Simulation summary

With LDA+U, we obtain for ordered Mg0.5Cd0.25Zn0.25O (space group #156) (ordering with P3m1 symmetry, 30% of pairs unlike) (remark: doubtful: it includes the strain energy of another functional's geometry) an energy relative to the P3m1 order with 40% unlike pairs of 0.686 meV/atom.